DFT results

| Crystal | Space group | observed | Theory | Remark | Formation energy per atom [eV per atom] |
|---|---|---|---|---|---|
| Ba2TiBiSe6 | R-3 | - | PET-OMat-S (machine-learned potential) | - | -1.12 |
| TiNbRu3Al3 | Pmm2 | - | HSE06 | doubtful: it includes the strain energy of another functional's geometry | -0.53 |
| ZnGaSiN3 | Cc | - | AM05 | doubtful: it includes the strain energy of another functional's geometry | -0.86 |
| NbSnPtSe6 | R3 | - | PET-OMat-S (machine-learned potential) | doubtful: it includes the strain energy of another functional's geometry | -0.44 |
| SnB2TiO6 | R-3 | - | r2SCAN | - | -2.54 |
| K2HfPoO6 | Fm-3m | - | SCAN+rVV10 | - | -2.15 |
| K7CuO4 | Imm2 | - | MACE-MPA-0 (machine-learned potential) | doubtful: it relaxed to a cell whose proportions differ from the given one's by over 8% | -0.99 |
| EuNi4Sb2 | R-3m | - | r2SCAN | - | -0.40 |
| AgCd2GaS4 | Pm | - | PBEsol | - | -0.50 |
| KAuF4 (potassium tetrafluoroaurate) | P4/mmm | - | SevenNet-0 (machine-learned potential) | - | -1.54 |
| BaSc4Ga5 | P4/mmm | - | r2SCAN | - | -0.57 |
| C8O4Se2 | Pnnm | - | rVV10 | - | -0.10 |
| Ba8Cu3Ag3Zn2 | P1 | - | PBEsol | - | -0.11 |
| Pt2NiAl4 | R-3m | - | r2SCAN | - | -0.95 |
| Zr4SiCdC2 | P-6m2 | - | PBEsol | - | -0.73 |
| FePtGa2 | P4/mmm | - | PBEsol | - | -0.32 |
| Au6InSn | P-6m2 | - | PBEsol | - | -0.09 |
| CsInZnSe2 | Cmme | - | LDA | doubtful: it includes the strain energy of another functional's geometry | -0.61 |
| NaHSe (sodium hydrogen selenide) | C2/m | NaHSe (II, R-3m): formation enthalpy = -27.8 kcal/mol | optB88-vdW | - | -0.64 |
| ordered Ba0.5Sr0.5IrO3 | P3m1 | - | PBEsol | - | -1.66 |
| CsTlCu2I4 | I222 | - | r2SCAN | - | -0.80 |
| Hf2TiPd4Bi4 | Pm | - | PBEsol | - | -0.40 |
| Ta3V7FeAl | P3m1 | - | SOGGA | - | -0.14 |
| TiReSe4 | P2/m | - | PET-OMat-S (machine-learned potential) | doubtful: it includes the strain energy of another functional's geometry | -0.59 |
| Sc4AgNi2Hg | R-3m | - | PBEsol | - | -0.39 |
| YNaGe2S4 | P2/m | - | HSE06 | - | -1.00 |
| LaBi3Mo4N12 | C2 | - | optB88-vdW | doubtful: it includes the strain energy of another functional's geometry | -0.43 |
| PdTa2O6 | Cmmm | - | PBEsol | - | -2.21 |
| GeTe3 | P4/mmm | - | revTPSS | - | 0.04 |
| In5Ga2N7 | R3m | - | PBEsol | - | -0.10 |
| La2Pd3ZnSb4 | P-4m2 | - | PBEsol | - | -0.80 |
| Na3CrF6 (sodium hexafluorochromate(III)) | P-31c | - | LDA | doubtful: it includes the strain energy of another functional's geometry | -2.93 |